Calculated properties

Bi solute in Mo3Si in Pm-3n, no. 223 (element-rich limits at μi = μi(pure element) or where a vacancy formation energy reaches zero, other compounds neglected) was studied in RPBE on r2SCAN geometries (remark: the same calculation in r2SCAN missed its lab check; this route is in doubt), where its equilibrium activation energy for diffusion by the Mo vacancy mechanism, relative to its most stable site (Mo-rich limit) equals 5.78 eV and its Si-rich equilibrium activation enthalpy of diffusion via V_Mo, with its most stable site as the zero of energy equals 3.74 eV.